Compound; Space group; Case; Method; Median phonon MFP for thermal transport [nm]; Median group velocity of heat-carrying phonons [km s⁻¹]; Median relaxation time of heat-carrying phonons [ps]
CuKS; Pnma, #62; at 300 K; r2SCAN+rVV10; 13; 1.7; 7.7
Al2Ta3C; P4_132, #213; at 300 K; DFT (r2SCAN); 97; 3.1; 33
Yb3P6O6N8; P-3, #147; at 600 K; DFT (r2SCAN); 0.83; 1.7; 0.53
chalcopyrite NaPN2; I-42d, #122; at 300 K; DFT (r2SCAN); 59; 5.0; 11
CaSi2B2O8; P-1; at 300 K; DFT (r2SCAN); 11; 4.6; 2.2
CrSbSe4; C2/m, #12; at 300 K; r2SCAN+rVV10; 74; 2.4; 28
Zn2Ni3O8; P63mc; at 300 K; r2SCAN+U; 72; 3.4; 21
clinopyroxene MgCaSi2O6; -; at 300 K; DFT (r2SCAN); 22; 4.1; 5.1
fluor-topaz (Al2SiO4F2); -; at 300 K; DFT (r2SCAN); 91; 5.0; 15
W2CuYO8; P2/c, #13; at 300 K; DFT (r2SCAN); 4.3; 2.0; 2.6
USr3S6; R-3c, #167; at 600 K; r2SCAN+rVV10; 11; 2.0; 3.9
Ba5In4Te4S7; Imm2; at 300 K; r2SCAN+rVV10; 18; 1.4; 12
LiCu2SbS4; I-42m; at 300 K; DFT (r2SCAN); 120; 2.4; 41
BeCdTe2; Cm, #8; at 600 K; r2SCAN+rVV10; 46; 1.8; 26
Cs2IrBr4Cl2; I4/mmm; at 300 K; r2SCAN+rVV10; 10; 1.2; 7.9
ErSeO3Cl; Pnma, #62; at 600 K; DFT (r2SCAN); 7.7; 2.2; 3.0
SrTa2O6; C2/m; at 600 K; DFT (r2SCAN); 15; 2.5; 5.6
BaMgMnTe3; Cmcm; at 300 K; r2SCAN+rVV10; 10; 1.5; 6.4
AlMnO3; P-1, #2; at 300 K; r2SCAN+U; 55; 4.8; 9.7
Ca6Se5; C2/m, #12; at 600 K; r2SCAN+rVV10; 23; 2.5; 8.3
ZnMgSe2; P3m1, #156; at 300 K; r2SCAN+rVV10; 74; 2.0; 37
Sn2La2O7; Fd-3m, #227; at 300 K; DFT (r2SCAN); 130; 3.3; 28
Mn2ErO5; Pbam, #55; at 300 K; r2SCAN+U; 84; 3.3; 20
NiBaP2O7; P-1, #2; at 600 K; r2SCAN+U; 7.3; 2.5; 2.7